According to r2SCAN shifted to the HSE06 gap, hexagonal Bi2O6Sr [P6_3/mcm] has a RI (long-wavelength limit) of 2.00, a high-frequency relative permittivity of 3.99, a real refractive index (589 nm) of 2.08, a static electronic birefringence of 0.066, a double refraction for 589 nm light of 0.064 and an Abbe number of 14.

According to r2SCAN+rVV10 shifted to the HSE06 gap, monoclinic CsMgPmTe3 [P2_1/m] has a RI (long-wavelength limit) of 2.37, a high-frequency relative permittivity of 5.62, a real refractive index (589 nm) of 2.62, a static electronic birefringence of 0.136, a double refraction for 589 nm light of 0.251 and a direct absorption onset at α = 1 μm⁻¹ of 2.64 eV.

At the r2SCAN+U shifted to the HSE06 gap level, monoclinic Mn2O14RaSi4Sr2 [C2] shows a RI (long-wavelength limit) of 1.76, a high-frequency relative permittivity of 3.10, a real refractive index (589 nm) of 1.79, a static electronic birefringence of 0.066, a double refraction for 589 nm light of 0.078 and an Abbe number of 38.

When CaTiO3 (Pnma) is measured, the refractive index is 2.35 (average over directions) and the electronic permittivity is 6 (from n squared). When CaTiO3 (perovskite, orthorhombic, Pnma) is measured, the size of the birefringence is 0.002 (single crystal, at 589 nm). At the r2SCAN shifted to the HSE06 gap level, CaTiO3 [R-3c] shows a RI (long-wavelength limit) of 2.23, a high-frequency relative permittivity of 4.95, a real refractive index (589 nm) of 2.31, a static electronic birefringence of 0.025, a double refraction for 589 nm light of 0.022 and an Abbe number of 19.

At the r2SCAN shifted to the HSE06 gap level, BaSi(AsO4)2 [C2/m] shows a RI (long-wavelength limit) of 1.72, a high-frequency relative permittivity of 2.97, a real refractive index (589 nm) of 1.74, a static electronic birefringence of 0.044, a double refraction for 589 nm light of 0.045 and an Abbe number of 60.

At the r2SCAN shifted to the HSE06 gap level, monoclinic KLiMgS2 [C2/m] shows a RI (long-wavelength limit) of 1.86, a high-frequency relative permittivity of 3.47, a real refractive index (589 nm) of 1.92, a static electronic birefringence of 0.007, a double refraction for 589 nm light of 0.008 and an Abbe number of 23.

At the r2SCAN+U shifted to the HSE06 gap level, orthorhombic F4Fe3O2 [Cmmm] shows a RI (long-wavelength limit) of 1.92, a high-frequency relative permittivity of 3.67, a real refractive index (589 nm) of 2.03, a static electronic birefringence of 0.193, a double refraction for 589 nm light of 0.306 and a direct absorption onset at α = 1 μm⁻¹ of 2.52 eV.

According to r2SCAN+rVV10 shifted to the HSE06 gap, rhombohedral SbScSe3 [R3m] has a RI (long-wavelength limit) of 3.63, a high-frequency relative permittivity of 13.1, a real refractive index (589 nm) of 4.52, a static electronic birefringence of 0.233, a double refraction for 589 nm light of 0.315 and a direct absorption onset at α = 1 μm⁻¹ of 1.26 eV.

According to r2SCAN shifted to the HSE06 gap, trigonal K3CmSb2O6 [P-3m1] has a RI (long-wavelength limit) of 1.87, a high-frequency relative permittivity of 3.51, a real refractive index (589 nm) of 1.93, a static electronic birefringence of 0.067, a double refraction for 589 nm light of 0.083 and an Abbe number of 21.

According to r2SCAN+rVV10 shifted to the HSE06 gap, Ga7AlSb8 [F-43m] has a RI (long-wavelength limit) of 3.63, a high-frequency relative permittivity of 13.2, a real refractive index (589 nm) of 4.77, a direct absorption onset at α = 1 μm⁻¹ of 0.99 eV, a calculated absorption onset energy minus bandgap of 0.06 eV and a direct absorption onset at α = 10 μm⁻¹ of 2.08 eV.

According to r2SCAN shifted to the HSE06 gap, orthorhombic FrO8 [Immm] has a RI (long-wavelength limit) of 1.99, a high-frequency relative permittivity of 3.96, a real refractive index (589 nm) of 2.93, a static electronic birefringence of 0.676, a double refraction for 589 nm light of 2.197 and a direct absorption onset at α = 1 μm⁻¹ of 1.97 eV.

At the r2SCAN shifted to the HSE06 gap level, orthorhombic AlCa3N3 [Cmce] shows a RI (long-wavelength limit) of 2.22, a high-frequency relative permittivity of 4.94, a real refractive index (589 nm) of 2.31, a static electronic birefringence of 0.036, a double refraction for 589 nm light of 0.043 and an Abbe number of 18.

According to r2SCAN shifted to the HSE06 gap, orthorhombic As2Ca2Zn [Ibam] has a RI (long-wavelength limit) of 3.01, a high-frequency relative permittivity of 9.07, a real refractive index (589 nm) of 3.57, a static electronic birefringence of 0.102, a double refraction for 589 nm light of 0.179 and a direct absorption onset at α = 1 μm⁻¹ of 1.77 eV.

At the r2SCAN+U shifted to the HSE06 gap level, triclinic Ag4CoF7 [P-1] shows a RI (long-wavelength limit) of 1.95, a high-frequency relative permittivity of 3.81, a real refractive index (589 nm) of 2.03, a static electronic birefringence of 0.170, a double refraction for 589 nm light of 0.409 and a direct absorption onset at α = 1 μm⁻¹ of 1.69 eV.

At the r2SCAN shifted to the HSE06 gap level, monoclinic double perovskite HfLa2MgO6 shows a RI (long-wavelength limit) of 2.01, a high-frequency relative permittivity of 4.05, a real refractive index (589 nm) of 2.04, a static electronic birefringence of 0.032, a double refraction for 589 nm light of 0.034 and an Abbe number of 44.

According to r2SCAN+rVV10 shifted to the HSE06 gap, cubic Al5CuTe8 [F-43m] has a RI (long-wavelength limit) of 3.22, a high-frequency relative permittivity of 10.3, a real refractive index (589 nm) of 3.49, a direct absorption onset at α = 1 μm⁻¹ of 1.01 eV, a calculated absorption onset energy minus bandgap of 0.20 eV and a direct absorption onset at α = 10 μm⁻¹ of 2.68 eV.